DFT results

When orthorhombic InTe$_{3}$ (space group Cmcm) is calculated with r²SCAN+rVV10, the formation energy E$_{f}$ of the most favorable swap defect between two different elements is 0.58 eV.
When tetragonal WNi$_{12}$Ga$_{3}$ (space group P4/mmm) is calculated with DFT (r2SCAN), the formation energy E$_{f}$ of the most favorable swap defect between two different elements is -0.56 eV.
When orthorhombic MgB$_{4}$ (space group Pnma) is calculated with r²SCAN+rVV10, the formation energy E$_{f}$ of the most favorable swap defect between two different elements is 7.04 eV.
We ran DFT (r2SCAN) on MnFe4Ga (space group P-1) and found that its formation energy E$_{f}$ of the most favorable swap defect between two different elements is -0.02 eV.
When orthorhombic VMnB$_{3}$ (space group Cmcm) is calculated with DFT (r2SCAN), the formation energy E$_{f}$ of the most favorable swap defect between two different elements is 1.31 eV.
When tetragonal CaLa$_{2}$Se$_{4}$ (space group I-42d) is calculated with DFT (r2SCAN), the formation energy E$_{f}$ of the most favorable swap defect between two different elements is 0.08 eV.
We ran r²SCAN+rVV10 on zinc-blende AlAs (space group F-43m) and found that its formation energy E$_{f}$ of the most favorable swap defect between two different elements is 4.67 eV.
When Pt3Ga7 (space group Im-3m) is calculated with DFT (r2SCAN), the formation energy E$_{f}$ of the most favorable swap defect between two different elements is 1.98 eV.
We ran r²SCAN+rVV10 on K2PbO2 (space group P-1) and found that its formation energy E$_{f}$ of the most favorable swap defect between two different elements is 0.84 eV.
When chalcopyrite MgGeP$_{2}$ is calculated with hybrid DFT (HSE06), the formation energy E$_{f}$ of the most favorable swap defect between two different elements is 1.58 eV.
When Hg4BeSe5 (space group I-4) is calculated with hybrid DFT (HSE06), the formation energy E$_{f}$ of the most favorable swap defect between two different elements is 0.38 eV.
We ran DFT (r2SCAN) on sulvanite Cu3NbTe4 (space group P-43m) (elements: metals) (remark: another defect is cheaper) and found that its formation energy E$_{f}$ of the most favorable swap defect between two different elements is 2.90 eV.